DFT results

We ran PBEsol ΔSCF on r2SCAN+rVV10 geometries on a C atom (in C5H9N2, which has no bond to the surface; bonded to H, C and N; one of 2 alike) of reacted 1,3-dimethylimidazol-2-ylidene (turned into C5H9N2 (with H from the slab, with no bond to the surface)) on Ru(0001) slab with H adatoms in threefold fcc sites at full monolayer coverage (coverage 0.99 per nm²) (remark: not checked against measurements; other products may be lower; the hole is probably overscreened in this small cell; a charge-transfer final state, so the main line may lie higher) and found that its core-level C 1s binding-energy shift (relative to C bonded to H, C and N in gaseous IMe, after adding the adsorbate-free surface's work function) is 0.51 eV.